3R graphite (C), started as C2/m
functional: DFT-LDA
energy relative to the R-3m (form 1) structure: -4.36 meV/atom
shear modulus (Hill average): 121.4 GPa
Young's modulus (Hill average): 292.1 GPa
elastic constant C11: 1109 GPa
elastic constant C12: 199.4 GPa
elastic constant C13: -4.40 GPa
observed: C (diamond, Fd-3m): shear modulus = 535 GPa (Voigt-Reuss-Hill average), Young's modulus = 1000 GPa (type IIa)